Crystal & Symmetry & Functional & Remark & Incompressibility [GPa] \\
\hline
ordered GeS$_{1.5}$Te$_{0.5}$ & P3m1 & r2SCAN+rVV10 & - & 40 \\
PbCd$_2$S$_2$Se & P1 & PBEsol & - & 33 \\
Al$_2$BaS$_2$Se$_2$ & Cccm & HSE12s & - & 32 \\
ZrHf$_3$C & Pm$\bar{3}$m & PBEsol & - & 145 \\
PtSnS$_2$Te$_2$ & P3m1 & rVV10 & doubtful: it relaxed to a cell whose proportions differ from the given one's by over 8% & 43 \\
PdMgSn & F-43m & HSE03 & - & 83 \\
Zr3ON & R32 & PBEsol & - & 201 \\
CdZnSrF$_6$ & P312 & SOGGA & - & 67 \\
TaNbSi2C4 & P3m1 & HSE06 & - & 213 \\
CaGeAs$_2$O$_8$ & C2/m & MACE-MPA-0 (machine-learned potential) & - & 66 \\
Ga$_3$Mo$_3$Nb$_3$Ti$_2$Sc & Cmm2 & PBEsol & doubtful: it relaxed to a cell whose proportions differ from the given one's by over 8% & 162 \\
CaSr$_2$SbCl$_3$ & P4/mmm & PBEsol+D3 & - & 33 \\
HfZr$_2$C$_2$N & P$\bar{3}$m1 & PET-OMAD-S (machine-learned potential) & - & 230 \\
CMoNTi$_{3}$ & Amm2 & PET-MAD-S 1.6 (machine-learned potential) & - & 218 \\
PbGe4SiN8 & R3m & PET-OMat-S (machine-learned potential) & - & 187 \\
CaPd2Sn & R-3m & HSE06 & - & 52 \\
AlIn$_2$ScN$_4$ & Cmmm & PET-MAD-S 1.6 (machine-learned potential) & - & 213 \\
GaTlCu$_2$Se$_4$ & I$\bar{4}$2m & PBEsol & - & 63 \\
Ta2W3C2N3 & P3m1 & PET-OMAD-S (machine-learned potential) & - & 345 \\
ordered K$_{1.75}$Na$_{0.25}$Se & P$\bar{4}$3m & PBEsol & - & 18 \\
Sr2IrH5 & I4mm & PBEsol & - & 46 \\
ThSrBr$_6$ & C2/m & HSE06+D3(BJ) & - & 18 \\
CoMn$_3$ & Pm$\bar{3}$m & PET-OMat-S (machine-learned potential) & - & 144 \\
Al$_2$Ga$_3$N$_4$P & R3m & PET-OMAD-S (machine-learned potential) & - & 153 \\
Zn$_4$MgAg & P$\bar{6}$ & MACE-MPA-0 (machine-learned potential) & - & 59 \\
Li2RbPSe4 & I-42m & PET-OMat-S (machine-learned potential) & - & 23 \\
HfGeN$_2$O & I4mm & PBEsol & - & 149 \\
Pb$_2$SbAsO$_4$I$_2$ & Amm2 & PBEsol & - & 49 \\
InKSiGeO$_6$ & C2 & PBEsol & - & 97 \\
ordered Sr$_{0.8}$Ca$_{0.2}$S & I4/mmm & PET-MAD-S 1.6 (machine-learned potential) & - & 54 \\
In$_3$Nb$_2$HfTi$_6$ & Cmmm & MACE-MPA-0 (machine-learned potential) & - & 103 \\
AlIn$_2$PAs$_2$ & P3m1 & PBEsol & - & 64 \\